When La3MgZn (Cmcm) is calculated with DFT (r2SCAN), the principal EFG component V_zz at the Mg site is -0.09 ×10²¹ V/m², the magnesium electric field gradient (EFG) asymmetry parameter is 0.38, the modulus of the magnesium nuclear quadrupole coupling e²Qq/h is 0.420 MHz, the highest Mg NQR frequency is 0.123 MHz, the principal EFG component V_zz at the Zn site is 0.10 ×10²¹ V/m² and the zinc electric field gradient (EFG) asymmetry parameter is 0.20.